V3IrPt2 (C2/m, #12) | OFR2 | DOS within ~0.2 eV of E_F 0.723 states/eV per atom
SrMgPdZn (R3m, #160) | AM05 | DOS within ~0.2 eV of E_F 0.525 states/eV per atom | average Fermi velocity 6.237 10⁵ m/s
Zr4Ru (I4/m, #87) | hybrid DFT (HSE06) | calculated VBM–CBM gap 0.00 eV
GeBiTe2Se (C2, #5) | HSE06+D3(BJ) (remark: doubtful: it includes the strain energy of another functional's geometry) | mixing energy relative to GeBiTe3 and GeBiSe3 in the P-31m structure 9.218 meV/atom
CaGeN (P4/nmm), +1% uniaxial strain along [001] | hybrid DFT (HSE06) | mean atomic volume 15.9 Å³/atom
2H-SnS2, under uniaxial strain of +0.8% in the [11-20] direction | DD-RSH-CAM | calculated lowest direct bandgap 2.982 eV; vs experiment: unstrained SnS2 (CdI2 type (C6), P-3m1): smallest direct gap = 2.88 eV (direct transition, optical absorption)
Ca2CuAuO4 (P4/mmm, #123) | hybrid DFT (HSE06) | mean atomic volume 13.8 Å³/atom
ordered CaSn0.5Ge0.5Se2 (P2/m, #10), (001)-plane biaxial strain: -2.25%, cell clamped out of plane | MACE-MPA-0 (machine-learned potential) | energy relative to the unstrained structure 10.23 meV/atom | avg. in-plane stress (+ = tension) -2.881 GPa
ordered CaZn0.75Hg0.25As (P1, #1) | DFT (r2SCAN) | calculated lowest direct bandgap 1.093 eV
ordered CsAuSe1.5S0.5 (Amm2, #38) | PET-OMat-S (machine-learned potential) | lowest ω_opt(Γ) (< 0 if imaginary) 17.39 1/cm
LaRh2Pt3 (Cmmm, #65) | hybrid DFT (HSE06) | mean atomic volume 17.9 Å³/atom
ordered Mg0.5Cd0.25Hg0.25Te (Pm, #6) | DFT-PBEsol | compression modulus 20 GPa